r2SCAN+rVV10 gives a free-standing Hf0.5Zr0.5O2 slab (parent phase: monoclinic P21/c, orientation: (-111), cation layers: 5) (alternating Hf and Zr planes, 2 O replaced by NH per 44 Å² cell on each surface) (remark: not checked against measurements) a cation sublattice layer spacing L1–L2 (L1 at the surface, both faces averaged) of 3.119 Å and a cation sublattice layer spacing L2–L3 (L1 at the surface, both faces averaged) of 3.160 Å. r2SCAN+rVV10 predicts that free-standing HfO2(111) (rhombohedral R3 parent phase, thickness of 5 cation layers) (indexed on a 5.1 × 5.1 × 5.1 Å cell, at +1.5% biaxial strain, bare, faces named by its polarization as cut) (remark: not checked against measurements; the film left that phase as it relaxed, and what it became depends on the search) has a d_1,2 (cation layers numbered from the P+ surface) of 2.925 Å, a d_2,3 (cation layers numbered from the P+ surface) of 2.939 Å, a d_3,4 (cation layers numbered from the P+ surface) of 2.937 Å and a d_4,5 (cation layers numbered from the P+ surface) of 2.924 Å. r2SCAN+rVV10 gives a free-standing (101) film of 8 cation layers cut from polar orthorhombic (Pca21) ZrO2 (polar axis c, at -1.5% biaxial strain, bare, faces named by its polarization as cut) (remark: not checked against measurements; the film left that phase as it relaxed, and what it became depends on the search) a d_1,2 (cation layers numbered from the P+ surface) of 1.582 Å, a d_2,3 (cation layers numbered from the P+ surface) of 1.970 Å, a d_3,4 (cation layers numbered from the P+ surface) of 1.848 Å, a d_4,5 (cation layers numbered from the P+ surface) of 1.816 Å, a d_5,6 (cation layers numbered from the P+ surface) of 1.847 Å and a d_6,7 (cation layers numbered from the P+ surface) of 1.971 Å. r2SCAN+rVV10 gives a free-standing (100) film of 6 cation layers cut from brookite (Pbca) TiO2 (indexed on a 9.2 × 5.4 × 5.1 Å cell, at +2% biaxial strain, bare) (remark: not checked against measurements) a cation sublattice layer spacing L1–L2 (L1 at the surface, both faces averaged) of 2.214 Å, a cation sublattice layer spacing L2–L3 (L1 at the surface, both faces averaged) of 2.181 Å and a cation sublattice layer spacing L3–L4 (L1 at the surface, both faces averaged) of 2.281 Å.